| Formula | Space group | System | Functional | Remark | Result |
|---|---|---|---|---|---|
| reaction Ru(hfac)2(CO)2(g) + 6 HCOOH(g) → Ru(s) + 18 CO(g) + H2(g) + 12 HF(g) | - | hfac: hexafluoroacetylacetonate | ωB97M-V with measured sublimation enthalpies | this method missed its lab check | ΔH(298 K) of reaction 6.79 eV |
| amorphous In-Ga-O with In:Ga = 2:1 | - | O atom (bonded to 4 In; 3.26 Å from the defect) at interstitial H (charge -1; as H on metal; nearest metals In at 1.7 Å, Ga at 2.6 Å, In at 2.8 Å, In at 3.0 Å and In at 3.4 Å) | HSE06 on r2SCAN geometries | such values missed their lab check; a learned potential made the glass; usually not the lowest form at this charge; includes a lasting rearrangement of the glass | electric quadrupole coupling constant C_Q of the O-17 nucleus 4.06 MHz |
| gas-phase reaction GaH2Me → GaH + CH4 | - | - | transition-state theory on r2SCAN-D4//PBE0-D3(BJ) | not checked against measurements | log10 k∞ (s⁻¹) at 200 °C -13.9; log10 k∞ (s⁻¹) at 300 °C -9.0; log10 k∞ (s⁻¹) at 400 °C -5.6 |
| H-terminated Ge(111) (one H per surface Ge atom) | - | etch step (*Ge)SiCl3 + HF(g) → *GeH + SiCl3F(g) (HF breaking the last Si-Ge back bond), simulation box with 1.25 nm² in-plane area | r2SCAN+rVV10 | its k-points omit Γ, so the gap may be too wide | highest occupied level of the slab relative to the vacuum level before reaction -4.97 eV; lowest unoccupied orbital energy of the initial slab on the absolute vacuum scale -3.48 eV; vacuum-referenced energy of the slab's highest occupied state after reaction and desorption of any volatile product -4.69 eV |
| amorphous Ga-Zn-O with Ga:Zn = 1:5 | - | O atom (bonded to 4 Zn at 1.93 to 2.08 Å), defect-free, melt-quenched sample 3 | LAK on r2SCAN geometries | such values missed their lab check; a learned potential made the glass | electric quadrupole coupling constant C_Q of the O-17 nucleus 2.00 MHz |
| MoO2F2* → MoOF2* + O* on Mo(110) precovered with 10.7 NH/nm² | - | slab area 1.12 × 10⁻¹⁴ cm² per cell | harmonic transition-state theory on optB88-vdW//rev-vdW-DF2 | the same calculation in rev-vdW-DF2 missed its lab check on clean surfaces' barriers; the layer rearranges into a higher form than its reference, and a lower one may exist; the barrier may be too high, as the path starts above the reactants' lowest state; the saddle has no imaginary mode on a rigid slab; the saddle is mainly another motion than the bond's breaking; may be too fast, as any rise to the separated fragments isn't counted | base-10 logarithm of the forward reaction rate constant in s⁻¹ at 200 °C 4.5; base-10 logarithm of the forward reaction rate constant in s⁻¹ at 300 °C 5.9; base-10 logarithm of the forward reaction rate constant in s⁻¹ at 400 °C 6.9 |
| Zr(NMe2)4 adsorbed on α-cristobalite SiO2(101) with 4.9 F per nm² | - | non-dissociative adsorption, θ = 0.61 nm⁻² | r2SCAN+rVV10 | not checked against measurements; at best metastable, as a reacted form is lower in r2SCAN+rVV10 | adsorption energy (negative if bound) -0.94 eV |
| vitreous MgSiO3 | - | reaction Si-O + H2 → Si-H + H-O of one molecule with one Si-O bond, one typical bond, r(Si–O) = 1.63 Å, CN(attacked Si) = 4 O, CN(leaving O) = 1 Si + 2 Mg, θ at O = 117°, 125° relative to the bond | r2SCAN on r2SCAN+rVV10 geometries | barely checked against measurements; a learned potential made the glass; other bonds change too; probably about 0.2 eV too low, to judge by coupled cluster on molecules; the search is unsure in glasses with a metal; the highest of 3 saddles; includes the molecule's move from another atom, where it may react more easily; a higher saddle may lie on the way | Ea (from the molecule's lowest state next to the bond) 2.12 eV |
| rhombohedral LaAlO3 | R-3c | vacancy of Al, net spin 2 μB at charge +1 and 1 μB at charge 0, in a metastable form at charge 0 | HSE06 hybrid DFT | the same atoms are lower as another defect; such energies were too low in their lab check | vertical emission energy for radiative capture of an electron by the defect in charge state +1 3.16 eV; vertical valence-band-to-defect transition energy, initial charge +1 2.30 eV |
| parallel bilayer of CdI2-type ZnBr2 on SnSe2 midway between AbC AbC and AbC BcA stacking | - | sites labeled bottom to top, uppercase for anions and lowercase for cations, strained to the same lattice parameter | HSE06-D3(BJ) on r2SCAN+rVV10 geometries | not checked against measurements; sensitive to the layer spacing, which this method didn't relax | ΔE_stack vs. AbC AbC 20.46 meV per unit cell |
| ZB gallium(III) arsenide | - | Ga-site vanadium, charge 0, spin 1, about Td symmetry, nucleus: Ga with 4 As at 2.45 to 2.46 Å, 4.02 Å from the atom with the most spin, mean of 12 alike | DD-PBE0 on HSE06 geometries | the isotropic part lacks core polarization | A_iso(⁶⁹Ga) 32.1 MHz; ⁶⁹Ga anisotropic hyperfine parameter b (A∥ = a + 2b) 0.91 MHz |
| fluorinated monoclinic ZrO2(-111) surface at a F coverage of 18.0 nm⁻² | - | ligand transfer F* + AlCl(CH3)2 → Cl* + AlF(CH3)2, which hands Cl to a top Zr atom (originally bonded to 5 F and 3 O; already with 1 Cl in place of as many F), periodic surface cell, 1.33 nm² in area | r2SCAN+rVV10 | the starting surface has a lower form; the surface is metastable, as it has a lower form | ZPE correction to the activation energy from the adsorbed state -0.01 eV; ZPVE correction to the saddle-point energy relative to isolated reactants 0.05 eV; ZPE contribution to the adsorption energy of the unreacted adsorbed state 0.06 eV |
| carbon | Fd-3m, cubic | W substituting for C at the 30° Shockley partial, Burgers vector 1/6⟨112⟩, line along ⟨110⟩, glide plane (111), core structure: glide set, with its core atoms paired along the line, one defect per 10.1 Å of line | r2SCAN meta-GGA | - | W nearest-neighbour distance at the dislocation core (q = -2) 2.02 Å; Löwdin atomic charge of W at the dislocation core (defect charge state -2) 0.98 e; core-centre distance of the minimum-energy site, charge -2 1.7 Å; excess Voronoi cell volume in the defect-free core at its preferred segregation site (charge state -2) -2.7 % |
| Si wet-etch reaction in which two HF molecules cleave the Si-Si bond of the model cluster Si(SiH3)2(OH)-SiH3 in water | - | associative mechanism, 3 additional explicit waters, preformed etchant complex at 1 mol/L | ωB97M-V/SMD//B3LYP-D4 | this method missed its lab check | G_rel of the reactant complex (RC) at 25 °C, with the infinitely separated reactants set to zero 29.3 kJ/mol |
| isolated slab with 6 metal-atom layers built from bulk P21/c ZrO2 in the (-111) orientation | - | adsorbate 2 H2O on each face, 2 La on Zr site(s) and 1 O vacancy per 44 Å² surface cell, dopants centred in the film | r2SCAN+rVV10 | not checked against measurements; sensitive to the arrangement of H | absolute value of the change in the vacuum potential jump on dopant incorporation 0.32 eV |
| amorphous In-Ga-Zn-O (In:Ga:Zn = 2:1:3) | - | In atom (neighbours O at 2.12, 2.17, 2.18 and 2.29 Å; H at 1.82 Å; nearest metal Zn at 2.99 Å; 1.82 Å from the defect) at an O vacancy holding two H (charge 0; as two H on metals; the missing O was bonded to 3 In and 1 Zn; nearest metals In at 2.0 Å, Zn at 2.3 Å, In at 2.5 Å, In at 2.5 Å and Zn at 2.6 Å) | r2SCAN meta-GGA | such values missed their lab check, which had only other elements; a learned potential made the glass | ¹¹⁵In NQCC (C_Q) 212 MHz; η (EFG) 0.84 |
| amorphous Ga-Zn-O with Ga:Zn = 1:1 | - | O atom (bonded to 2 Ga and 1 Zn at 1.86 to 1.97 Å), defect-free, melt-quenched sample 8 | LAK on r2SCAN geometries | such values missed their lab check; a learned potential made the glass | electric quadrupole coupling constant C_Q of the O-17 nucleus 5.13 MHz |
| fluorinated α-Al2O3(0001), with 15.3 F per nm² | - | ligand transfer F* + TiCl4 → Cl* + TiFCl3, which hands Cl to a top Al atom (originally bonded to 3 O and 3 F; already with 1 Cl in place of as many F), 1.37 nm² cell | transition-state theory on r2SCAN+rVV10 | this method missed its lab check on barriers; a higher saddle may lie on the way; a surface atom is also pulled from its site; the products lie above the transition state | log10 of the gas-surface reaction rate per open site in s⁻¹ at 1 Torr and 150 °C, gas phase as the initial state -19.7; log10 of the gas-surface reaction rate per open site in s⁻¹ at 1 Torr and 250 °C, gas phase as the initial state -15.4; log10 of the gas-surface reaction rate per open site in s⁻¹ at 1 Torr and 350 °C, gas phase as the initial state -12.4; common logarithm of the elementary-step rate constant in s⁻¹ at 150 °C, referenced to the adsorbed state -12.3; common logarithm of the elementary-step rate constant in s⁻¹ at 250 °C, referenced to the adsorbed state -7.4; common logarithm of the elementary-step rate constant in s⁻¹ at 350 °C, referenced to the adsorbed state -4.0 |
| monoclinic hafnium dioxide | P21/c, monoclinic | pair made of Hf-site Al and Hf-site W, charge 0, spin 1/2, about C1 symmetry, nucleus: O with 1 W at 1.99 Å and 2 Hf at 2.09 to 2.15 Å, 1.99 Å from the atom with the most spin | r2SCAN on HSE06 geometries | - | ¹⁷O quadrupole coupling constant -2.76 MHz; N↑ − N↓ in the atom's Voronoi cell 0.032 electrons |
| amorphous In-Ga-Zn-O (In:Ga:Zn = 1:3:6) | - | Zn atom (bonded to 4 O; 3.20 Å from the defect) at an O vacancy with one H 2.3 Å away (charge -1; as H on metal; the missing O was bonded to 1 Ga and 3 Zn; the metals nearest to the vacant site are Ga at 1.5 Å, Zn at 1.7 Å, Zn at 1.7 Å, Zn at 2.6 Å and In at 3.4 Å) | r2SCAN meta-GGA | such values missed their lab check; a learned potential made the glass; metals trap two of the electrons, and in HSE06 such forms are almost never as stable as charge +1 | ⁶⁷Zn C_Q -17.2 MHz; η (EFG) 0.77 |
| Si–Si bond oxidation by ClO⁻ in water at a SiHF-Si edge site of the H-capped Si10 cage cluster modeling Si(100) | - | reactants plus 3 explicit H2O, etchant conc. 1 M, multistep oxidative route | ωB97M-V/SMD//B3LYP-D4 | this method missed its lab check; the change with temperature is unreliable; only the oxidant's O transfer was searched, and its Cl transfer may be much faster | Gibbs free energy barrier at 80 °C (largest rise from the reactants or any preceding minimum) 48.3 kJ/mol; lg(k/s⁻¹) per bond from Eyring theory at 80 °C and c(etchant) = 1 mol/L 5.7 |
| C replacing O near the interface of an amorphous Al2O3 layer on amorphous InGaZn4O7 | - | 6.6 Å into the a-InGaZn4O7 from interface 1 | TASK | one site in one model; shallow levels aren't counted; a nearby site is lower; a lower state of another sort isn't counted; includes a wider rearrangement of the stack | stable charge state q at EF = EV (amorphous InGaZn4O7) 6 e; stable charge state with the Fermi level at the conduction band minimum of a-InGaZn4O7 -2 e |
| *Hf(NH3)F2 → *Hf(NH2)F2 + *H on the Hf/N-terminated HfN(100) facet | - | - | rev-vdW-DF2 | this method puts whole depositions too far uphill | reaction energy at infinite separation of the adsorbed species -0.95 eV |
| cyclo[C(CHCH3)CHCHCHCH]_ad + O_ad → cyclo[C(CHCH2)CHCHCHCH]_ad + OH_ad on the (100) surface of Rh | - | - | rev-vdW-DF2 | this method missed its lab check; a lower path, on which other bonds change too, may exist | E_act vs. separately adsorbed reactants 0.98 eV |
| amorphous Si3N4 slab bearing 4.3 NH2 and 4.3 NH per square nanometer of surface | - | etch step (*N)3SiF + HF(g) → (*N)2SiF2 + *NH (HF breaking the Si-N back bond, with a neighbouring group of the surface as the proton's relay), Si site with initial bond lengths Si-F 1.60 Å and Si-N 1.73, 1.76, 1.78 Å, breaking the 1.78 Å bond, 1.16 nm² cell | HSE06-D3(BJ)//r2SCAN+rVV10 | r2SCAN+rVV10 missed its lab check on barriers; a higher saddle may lie on the way; its edge-sharing tetrahedra may be unusually reactive; one patch of a glass that a learned potential made; one site of one small amorphous model; the surface is metastable, as it has a lower form | Ea (from the adsorbed state) 1.59 eV; TS energy relative to isolated reactants 0.81 eV; reverse barrier 2.74 eV |
| gaseous SiClBr3 | - | name: tribromochlorosilane | binary-encounter-Bethe (BEB) theory on Hartree-Fock orbitals with an ωB97M-V threshold | this method missed its lab check | total electron ionization (EI) cross-section maximum 16.5 Å² |
| Ti2AlN | P63/mmc, hexagonal | vacancy-mediated migration of vanadium, Al-site substitutional–vacancy pair, vacancy also on the Al site | RPBE on r2SCAN geometries | - | transition-state vanadium magnetic moment 1.44 μB |
| amorphous In-Ga-Zn oxide (In:Ga:Zn = 1:2:1) | - | Ga atom (with a share of the trapped electrons; neighbours O at 1.87, 1.94 and 1.99 Å; nearest metal Ga at 2.57 Å; 1.54 Å from the defect) at an O vacancy (charge 0; the missing O was bonded to 1 In and 2 Ga; nearest metals Ga at 1.4 Å, Ga at 1.5 Å, In at 3.3 Å, In at 3.4 Å and Ga at 3.5 Å) | r2SCAN meta-GGA | such values missed their lab check; a learned potential made the glass; includes a lasting rearrangement of the glass | ⁷¹Ga quadrupolar coupling constant C_Q -24.1 MHz; η (EFG) 0.44 |
| Sn_Si substitutional defect at the coincidence-site-lattice interface of Si-terminated CoSi2(111) and Ru(0001) | - | most open Si lattice site, one substitutional solute per 0.86 nm² of interface, 7:13 surface-cell coincidence, 5.2° rotation between lattices, Ru strain 2% / 2% | r2SCAN meta-GGA | not checked against measurements; an idealized interface, with no sites tried inside the Ru | ΔE_seg from a substitutional site in bulk CoSi2 (negative = attractive) -0.48 eV |
| InGaZnO4 (amorphous, quench rate = 3 K/ps) | - | metal with a share of the trapped electrons at an O vacancy holding one H (charge -1; with two electrons trapped on metals) | LAK on r2SCAN geometries | such values missed their lab check; a learned potential made the glass; most sites may ionize in a larger cell; most sites are probably less stable than at charge +1 | absolute ⁶⁷Zn C_Q (mean of 9 sites where that metal is Zn) 22.0 MHz; lowest absolute value of C_Q(⁶⁷Zn) across 9 Zn-occupied sites 14.2 MHz; max abs(C_Q) of ⁶⁷Zn over 9 sites where the atom is Zn 30.5 MHz; 1σ spread in the magnitude of C_Q(⁶⁷Zn) across 9 Zn sites 4.9 MHz |
| Sn-substituted Hf0.5Zr0.5O2 with the tetragonal P42/nmc structure and an Sn cation fraction of 6.25% | - | -2% biaxial strain relative to the polar phase's (001) plane, lowest-energy orientation for this phase, one Hf15Zr15Sn2O64 SQS cell | GGA-PBEsol | the same calculation in r2SCAN+rVV10 missed its lab check; the tetragonal cell has distorted in this method | relative energy (polar Pca2_1 film = 0) 39.9 meV per formula unit |
| the reaction Ni(CH2CHCH2)(Cp)* → Ni(CH2CCH2)(Cp)* + H* on Ni-terminated δ-Ni2Si(100) (axes b < a < c) precovered with 1.9 CH2CHCH2 per nm² | - | 1.05 nm² cell | rev-vdW-DF2 | the layer rearranges into a higher form than its reference, and a lower one may exist; close to its periodic image, so may depend on the cell's size; DFT didn't follow the whole path | d(C–H) at the transition state for the bond being cleaved 1.80 Å; magnitude of the TS imaginary frequency with the slab atoms held fixed 520 1/cm; net adsorbate charge at the transition state from Bader analysis -0.72 e; ZPE difference between transition state and initial state -0.20 eV |